Simulation summary

r2SCAN gives C impurity at the hcp Ru (10-11)[1-210] symmetric tilt GB (1.52 solute atoms per nm²) (remark: this method missed its lab check) a segregation energy at the most stable site, relative to the most stable site in bulk Ru (negative = bound) of -0.45 eV.